Calculations on the reaction Al(EtCp)(CH3)* → Al(EtCp)* + CH3* on Al/Ni-terminated NiAl(110) with harmonic transition-state theory on rev-vdW-DF2 (remark: this method missed its lab check on barriers) yield a log10(k_f/s⁻¹) at 200 °C of 8.6, a log10(k_f/s⁻¹) at 300 °C of 9.2, a log10(k_f/s⁻¹) at 400 °C of 9.6 and a lg(k_rev/s⁻¹) at 300 °C, site-normalised, unit coverages of 9.6.
Calculations on the gas-phase dissociation BH2(OSiMe3) → BH(OSiMe3) + H with CCSD(T)//ωB97X-D3(BJ) (remark: not checked against measurements) yield a 0 K bond dissociation energy of 4.35 eV.
Calculations on the gas-phase dissociative electron attachment e⁻ + SiH2(NEtMe) → SiH2 + NEtMe⁻ with r2SCAN-D4//ωB97X-D3(BJ) (remark: not checked against measurements) yield a reaction threshold energy from thermochemistry at 0 K of 2.56 eV.
Calculations on Te₂Y (space group P4/nmm) (crystal structure from r2SCAN) with LAK + Boltzmann transport with a constant mean free path (remark: the same calculation in r2SCAN missed its lab check; without dispersion, so weakly bound layers or chains may lie too far apart; may not be converged; so anisotropic that a polycrystal's value can lie far from the mean; numerically unsure, as it hardly conducts in one direction) yield an ordinary low-field Hall coefficient R_H for B ∥ a at 295 K (negative for electrons) of -15.8 ×10⁻¹⁰ m³/C, an ordinary Hall resistivity per unit field ρ_H/B at 295 K for weak B along c (negative for electron-like conduction) of -0.045 ×10⁻¹⁰ m³/C and a direction-averaged ordinary low-field Hall coefficient R_H at 295 K (negative for electrons) of -10.6 ×10⁻¹⁰ m³/C.
Calculations on a Zn atom (bonded to 4 O; 3.18 Å from the defect) at an O vacancy holding one H (charge +1; as H on metal; the missing O was bonded to 2 In, 1 Ga and 1 Zn; nearest metals In at 2.0 Å, Zn at 2.1 Å, Ga at 2.2 Å, In at 2.8 Å and Zn at 3.2 Å) in InGaZnO₄ in the amorphous state with HSE06 on r2SCAN geometries (remark: such values missed their lab check; a learned potential made the glass; the sign means little, as η is near 1) yield a ⁶⁷Zn NQCC (C_Q) of 22.0 MHz.
With scalar-relativistic Hartree-Fock, we obtain for an isolated pair of neutral H and Mo atoms (lowest electronic state found, classical scattering by the repulsive part of the potential, by centre-of-mass energy) (remark: not checked against measurements) a diffusion cross section at 100 eV of 1.10 Å², a diffusion cross section at 300 eV of 0.516 Å², a diffusion cross section at 1000 eV of 0.173 Å² and a diffusion cross section at 3000 eV of 0.0544 Å².
Calculations on the gas-phase dissociative electron attachment e⁻ + AlH2(iPr) → AlH(iPr)⁻ + H with B2GP-PLYP-D3(BJ)//ωB97X-D3(BJ) (remark: not checked against measurements) yield a reaction threshold energy from thermochemistry at 0 K of 2.55 eV.
Calculations on perovskite SrTiO₃:Zr (1 Zr_Ti per 4 f.u.) ((001) layer biaxially strained by -2%, P4 space group, pseudocubic a axis no longer than b) with LDA (remark: not checked against measurements; for one orientation of the dopants; the cell is polar, so this may be a frozen ferroelectric's response; omits the quantum motion that keeps real SrTiO3 non-polar; includes local shifts around the defects) yield an ionic polarization P_ion (nominal charges) of 10.8 μC/cm².